Computed values

With DFT-HSE06, we obtain for ZnGaF5 [Immm] a distance from fluorine to the furthest atom in its first coordination sphere of 1.899 Å.
With DFT-HSE06, we obtain for KBe2F5 [C2] (+1% uniaxial strain along [001]) a distance from fluorine to the furthest atom in its first coordination sphere of 1.573 Å and a strain averaged over the two transverse directions of -0.164 %.
With HSE06+D3, we obtain for perfluoromethane phase II (at 2 GPa) a distance from fluorine to the furthest atom in its first coordination sphere of 1.324 Å and a ΔV/V of -14.19 %.
Calculations on SnH2F2 [C2/c] (at 4 GPa) with r2SCAN+D3(BJ) yield a distance from fluorine to the furthest atom in its first coordination sphere of 2.298 Å and a ΔV/V of -18.67 %.
Calculations on fluorotribromomethane [Pnma] (at 6 GPa) with r2SCAN+D3(BJ) yield a distance from fluorine to the furthest atom in its first coordination sphere of 1.340 Å and a ΔV/V of -23.12 %.
With DFT-HSE06, we obtain for Ag2AsOF5 [Imm2] (-1% biaxial strain in the (001) plane) a distance from fluorine to the furthest atom in its first coordination sphere of 1.805 Å and an out-of-plane strain normal to (001) of 1.025 %.
Calculations on silicon(IV) fluoride [C2/c] (+2% biaxial strain in the (001) plane) with HSE06+D3 yield a distance from fluorine to the furthest atom in its first coordination sphere of 1.565 Å and an out-of-plane strain normal to (001) of -1.355 %.
With DFT-HSE06, we obtain for Ag5PO4F2 [Amm2] (-3% uniaxial strain along [100]) a distance from fluorine to the furthest atom in its first coordination sphere of 2.608 Å and a strain averaged over the two transverse directions of 1.617 %.